{"compound": "amorphous HfO2 surface with an OH density of 6.7 nm⁻²", "system": "reaction O-H* + Hf(MeCp)2Me(OMe) → O-Hf(MeCp)2(OMe)* + CH4 (Hf(MeCp)2Me(OMe) = methoxo(methyl)bis(methylcyclopentadienyl)hafnium) at a full inhibitor layer of acetylacetone (enol) (bound by Hacac + OH* → C5H7O2* + H2O; 3.3 per nm²), 1.19 nm² surface unit cell, gas-phase pressure of 10 Pa", "method": "transition-state theory on rev-vdW-DF2//r2SCAN+rVV10", "remark": "not checked against measurements; a higher saddle may lie on the way; a spectator ligand has slipped on or left its metal; a surface atom is drawn up, over an unknown barrier; an unconfirmed saddle; one patch of a glass that a learned potential made; with estimated vibrations", "log k (base 10, k in s⁻¹) for the surface reaction from the adsorbed state at 250 °C": -15.8}
{"compound": "amorphous SiO2 surface with an OH density of 4.1 nm⁻²", "system": "reaction Mo(CO)6 → Mo(CO)5* + CO at a full inhibitor layer of CF3COOH (bound by CF3COOH + OH* → C2O2F3* + H2O; 3.4 per nm²), 1.45 nm² surface unit cell, gas-phase pressure of 10 Pa", "method": "transition-state theory on rev-vdW-DF2//r2SCAN+rVV10", "remark": "not checked against measurements; an unconfirmed saddle; one patch of a glass that a learned potential made; the slab has a lower form; with estimated vibrations", "log k (base 10, k in s⁻¹) for the surface reaction from the adsorbed state at 250 °C": -5.2}
{"compound": "Ru(0001) surface covered by a quarter monolayer of oxygen on hcp sites in a (2×2) pattern", "system": "reaction H2 → H* + H* (with one H going to the surface's O), 1.01 nm² surface unit cell, gas-phase pressure of 10 Pa", "method": "transition-state theory on optB88-vdW//r2SCAN+rVV10", "remark": "r2SCAN+rVV10 missed its lab check on barriers; with estimated vibrations", "log k (base 10, k in s⁻¹) for the surface reaction from the adsorbed state at 250 °C": 1.8}
{"compound": "a-Si3N4 slab terminated by NH2 (4.3 nm⁻²) and NH (4.3 nm⁻²)", "system": "reaction [C6H4N3]* + Ru(tmm)(CO)3 → [C6H4N3]Ru(tmm)(CO)2* + CO (Ru(tmm)(CO)3 = tricarbonyl(trimethylenemethane)ruthenium) at a full inhibitor layer of benzotriazole (bound by benzotriazole + NH2* → C6H4N3* + NH3; 3.4 per nm²), 1.16 nm² surface unit cell, gas-phase pressure of 10 Pa", "method": "transition-state theory on ωB97M-V//r2SCAN+rVV10", "remark": "not checked against measurements; from a constrained structure, not a true saddle; its edge-sharing tetrahedra may be unusually reactive; one patch of a glass that a learned potential made; the slab has a lower form; with estimated vibrations", "log k (base 10, k in s⁻¹) for the surface reaction from the adsorbed state at 250 °C": -23.3}
{"compound": "amorphous Al2O3 surface with an OH density of 7.2 nm⁻²", "system": "reaction O-H* + Ru(chd)(CO)3 → O-Ru(CO)3(chd·H)* (Ru(chd)(CO)3 = tricarbonyl(1,3-cyclohexadiene)ruthenium), 1.11 nm² surface unit cell, gas-phase pressure of 10 Pa", "method": "transition-state theory on ωB97M-V//r2SCAN+rVV10", "remark": "r2SCAN+rVV10 missed its lab check on sticking probabilities; a lower path may exist; one patch of a glass that a learned potential made; the slab has a lower form; with estimated vibrations", "log k (base 10, k in s⁻¹) for the surface reaction from the adsorbed state at 250 °C": -4.8}
{"compound": "bare W(110) surface", "system": "reaction [C4H7O]* + Ru(EtCp)2 → EtCp* + [C4H7O]Ru(EtCp)* (Ru(EtCp)2 = bis(ethylcyclopentadienyl)ruthenium) at a full inhibitor layer of butanal (bound by butanal → C4H7O* + ½ H2; 4.0 per nm²), 1.48 nm² surface unit cell, gas-phase pressure of 10 Pa", "method": "transition-state theory on rev-vdW-DF2//r2SCAN+rVV10", "remark": "not checked against measurements; from a constrained structure, not a true saddle; with estimated vibrations", "log k (base 10, k in s⁻¹) for the surface reaction from the adsorbed state at 250 °C": -39.6}